Calculated properties

According to r²SCAN with HSE06's shift, melt-quenched amorphous Si0.05Se0.58S0.37 (remark: a learned potential made the glass; this method failed a lab check: Tauc gap, between like materials) has a computed Tauc gap of 1.79 eV.
According to r²SCAN with HSE06's shift, amorphous Al40Si40Y20 oxynitride with 30% N (remark: a learned potential made the glass) has a computed Tauc gap of 4.88 eV and a refractive index at 633 nm of 1.816.
According to r²SCAN with HSE06's shift, melt-quenched amorphous As0.05Te0.1Se0.45S0.4 (remark: a learned potential made the glass; this method failed a lab check: Tauc gap, between like materials) has a computed Tauc gap of 1.41 eV.
At the r²SCAN with HSE06's shift level, amorphous Si40Y28Al22B10 oxide (remark: a learned potential made the glass) shows a computed Tauc gap of 6.37 eV and a refractive index at 633 nm of 1.670.
According to r²SCAN with HSE06's shift, amorphous Ti85Zr15 oxide (remark: a learned potential made the glass) has a computed Tauc gap of 4.09 eV and a refractive index at 633 nm of 2.407.
At the r²SCAN with HSE06's shift level, amorphous As50Sn15Sb5Te30 (remark: a learned potential made the glass; this method failed a lab check: Tauc gap, between like materials) shows a computed Tauc gap of 0.268 eV.
According to r²SCAN with HSE06's shift, amorphous Sb40As15Se33Te12 (remark: a learned potential made the glass; this method failed a lab check: Tauc gap, between like materials) has a computed Tauc gap of 0.765 eV.
According to r²SCAN with HSE06's shift, amorphous P5Se55S40 (remark: a learned potential made the glass; this method failed a lab check: Tauc gap, between like materials) has a computed Tauc gap of 1.78 eV.